First-principles data

When the etch step (*O)SiF3 + HCl(g) + H2O(g) → *OH + H2O(g) + SiClF3(g) (HCl breaking the last Si-O back bond, with H2O as the proton's relay; once the site has reacted with 1 HF) on α-quartz SiO2(0001) with 9.7 geminal silanols per nm² (1.44 nm² cell) is calculated with HSE06-D3(BJ)//r2SCAN+rVV10 with a ωB97M-V cluster correction (remark: not checked against measurements; a proton is already shared or passed in the adsorbed state), the coadsorption energy E_coads of both reactant molecules (negative = bound) is -0.96 eV.